Calculated properties

[HSE06 hybrid DFT] ZrO2 (polar orthorhombic, No. 29) doped with Ga on 12.5% of cation sites and F on 6.25% of anion sites, zero stress, one Zr28Ga4O60F4 special quasirandom structure (SQS): mean static relative permittivity at constant strain = 31.8, clamped static relative permittivity along a (long axis) = 23.2, static dielectric tensor component ε22 at constant strain = 27.3, static dielectric constant along the polar c axis at fixed strain = 44.7
[r2SCAN-D4/SMD//B3LYP-D4] Si–O bond scission in Si(OH)2F-OSiH3, a molecular model of SiO2, via acidic hydrolysis with H3O⁺ in water, microsolvated by 6 extra waters, 1 mol/L etchant, associative route (remark: this method missed its lab check; probably too high, as the hydronium must stay beside the bond): G(reactant complex) − G(separated reactants) at 25 °C = 11.8 kJ/mol, Gibbs energy of activation Δ‡G for TS1 measured from the isolated reactants (formation of the Si-O bond, 25 °C) = 50.2 kJ/mol, Gibbs free energy at 25 °C of adduct intermediate Int1 referenced to the infinitely separated reactants = 33.5 kJ/mol, relative free energy at 25 °C of the adduct formed as the second intermediate, with the sum of the isolated reactants set to zero = 54.7 kJ/mol, relative free energy ΔG of the adduct INT3 at 25 °C with the separated reactants as reference = 57.6 kJ/mol, G(TS4) − G(separated reactants) for Si-O cleavage at 25 °C = 59.1 kJ/mol
[transition-state theory on r2SCAN+rVV10] bare C54 TiSi2(001) surface, reaction MoO2Cl2 → MoOCl* + O* + Cl* (in which further bonds part too), in-plane cell area 1.57 nm², pressure of the gas 10 Pa (remark: this method missed its lab check on sticking probabilities; a lower path may exist; other bonds change too; the slab has a lower form; with estimated vibrations): log10 of the net turnover frequency in s⁻¹ at 150 °C, neglecting competing reactions = 4.3, log10 of the net turnover frequency in s⁻¹ at 250 °C, neglecting competing reactions = 4.2, log10 of the net turnover frequency in s⁻¹ at 350 °C, neglecting competing reactions = 4.2, log10 of the net turnover frequency in s⁻¹ at 450 °C, neglecting competing reactions = 4.1
[transition-state theory on rev-vdW-DF2//r2SCAN+rVV10] pristine W(110), reaction Hf(NMe2)4 → Hf(NMe2)3* + NMe2* (Hf(NMe2)4 = tetrakis(dimethylamido)hafnium) at a full inhibitor layer of C6H6 (bound by C6H6 → C6H5* + ½ H2; 2.7 per nm²), in-plane cell area 1.48 nm², pressure of the gas 10 Pa (remark: not checked against measurements; from a constrained structure, not a true saddle; the final products' energy is unknown; the inhibitors move aside, over an unknown barrier; with estimated vibrations): log10 of the net turnover frequency in s⁻¹ at 150 °C, neglecting competing reactions = -33.6, log10 of the net turnover frequency in s⁻¹ at 250 °C, neglecting competing reactions = -28.6, log10 of the net turnover frequency in s⁻¹ at 350 °C, neglecting competing reactions = -25.1
[PBEsol ΔSCF on r2SCAN geometries] monoclinic ZrO2 (space group P2_1/c), interstitial Zr, charge 0, atom: O with 4 Zr at 2.14 to 2.22 Å, 2.2 Å from the defect (remark: such values missed their lab check): O 1s BE shift referenced to the same crystallographic site in the pristine host = 0.20 eV, O 1s BE shift referenced to the mean over O sites in the pristine host = -0.02 eV
[ωB97M-V//r2SCAN+rVV10] amorphous SiO2 with 4.1×10¹⁴ OH/cm², reaction O-H* + MoO2Cl2 → O-MoO2Cl* + HCl at a full inhibitor layer of butyltrihydroxysilane (bound by Si(nBu)(OH)3 + H* → SiC4H11O2* + H2O; 2.8 per nm²), 1.45 nm² supercell (remark: not checked against measurements; an unconfirmed saddle; one patch of a glass that a learned potential made; the slab has a lower form): ETS relative to the separated reactants = 0.28 eV, barrier height measured from the adsorbed state = 1.35 eV
[scalar-relativistic MP2] two-atom system of uncharged P and Cl in free space, lowest-energy state found, zero impact parameter, as a function of c.m. collision energy (remark: not checked against measurements): r_min at 1 eV = 1.560 Å, r_min at 3 eV = 1.499 Å, r_min at 10 eV = 1.365 Å, r_min at 30 eV = 1.183 Å, r_min at 100 eV = 0.925 Å, r_min at 300 eV = 0.651 Å
[r2SCAN+rVV10] β-Si3N4(0001) precovered with 6.0 F/nm² and 6.0 NH/nm², with 2.0 N/nm² each then replaced by 3 F, reaction N(surface) + 3/2 F2(g) → 3 F(surface) + 1/2 N2(g), 1.50 nm² surface cell (remark: not checked against measurements; a rebuilt layer, which a real surface needn't reach): mean ΔE_rxn from zero up to this coverage = -10.11 eV